Calculated properties

formula & symmetry & theory & remark & result \\
\hline
9R-barium germanate & R-3m, #166 & SevenNet-0 (machine-learned potential) & - & arithmetic mean of the Voigt and Reuss shear moduli 54.83 GPa; E_VRH 139.7 GPa; C11 182.3 GPa; C12 69.96 GPa; C13 41.97 GPa; C33 258.6 GPa \\
monoclinic In4Al2NP5 & Pm, #6 & MACE-MPA-0 (machine-learned potential) & without LO-TO splitting & highest-frequency Γ mode without LO–TO splitting 452 cm-1 \\